compound; system; functional; remark; off-normal angle of the SiCl trajectory as it gets clear of the surface [degrees]; lateral center-of-mass kinetic energy of SiCl upon detachment from the surface [eV]; rovibrational kinetic energy of SiCl as it clears the surface [eV]; Ek(slab) when the SiCl gets clear of the surface [eV]; greatest atomic displacement in the substrate at the instant the recoiling SiCl escapes [angstrom]
reconstructed NH₂,NH-terminated amorphous Si₃N₄ after addition of HCl at 6.9 per nm²; recoil ejection of SiCl2 from the surface, single 28.07 eV recoil event, entire SiCl₂ fragment knocked perpendicularly away from the surface, initially held by 2 Si–N bonds with its Si atom 4.09 Å lower than the highest atom, lateral cell area 1.16 nm², 0 K; r2SCAN molecular dynamics; a learned potential made the glass; 17; 0.08; 0.65; 3.57; 3.76